DFT results

Formula, System, Method, Bader atomic charge Q(O) of the reacting atom in the transition-state structure [e], Bader atomic charge Q(W) of the reacting atom in the transition-state structure [e], Bader atomic charge Q(C) of the reacting atom in the transition-state structure [e]
hydroxylated α-cristobalite SiO2(101) with 4.9 single silanols per nm², "reaction W(CO)6 → W(CO)5* + CO (neutral ligand's displacement), 1.63 nm² supercell", r2SCAN+rVV10, -1.46, 1.65, 1.08